monoclinic nickel metavanadate in C2/c
functional: DD-r2SCANH
theoretical max. energy gap near EF: 4.442 eV
theoretical E_gap (HOMO-LUMO): 4.442 eV
largest single-site spin moment (m_max): 1.769 μ_B

TaNbMoAl9 in Fmm2, neutral H interstitial, 36-atom cell
functional: HSE06
DOS within ~0.4 eV of EF: 0.239 states/eV per atom

triclinic YCuMoWO₈ in P1
functional: r²SCAN
conduction-band effective mass: 1.85 mₑ

monoclinic monocalcium aluminate in P2₁/m, Ce substituting for Ca, site fraction 1/4
functional: r²SCAN
net magnetic moment of the simulation cell (spin only): 2 μ_B
largest single-site spin moment (m_max): 1.307 μ_B

rhombohedral Ba₂BiNbO₆ in R3, neutral Nb-on-Ba antisite (site 1 of 2), 30 atoms per supercell
functional: SCAN+rVV10
remark: doubtful
net magnetic moment of the simulation cell (spin only): 1 μ_B
largest single-site spin moment (m_max): 0.355 μ_B

tetragonal Ba₄GeP in P4/mmm, As substituting for P, site fraction 1/4
functional: HSE06
ΔE_sub: -0.30 eV

CaPd2Sn in Pmmn, (100) surface, 11.4 Å film
functional: HSE06
workfunction: 3.59 eV

(001)-oriented monoclinic Ni₂Al₅ surface in C2/c, 16.5-Å-thick slab
functional: LDA
DOS within ~0.2 eV of EF: 0.386 states/eV per atom